DFT results

Compound  Symmetry  System  Functional  Computed electronic band gap [eV]  experimental value
wurtzite CdSe  -  -  TPSS  0.8  band gap 1.74 eV (α, 298 K)
argutite (GeO2)  -  -  DFT-HSE06  3.7  band gap 4.68 eV (rutile)
molybdenum chromium silicide (MoCr3Si4)  R3  -  DFT-PBEsol  0.0  -
aluminum sulfide (Al6S7)  P21/m  same cell size and shape as Al6Se7  DFT-PBE  0.7  -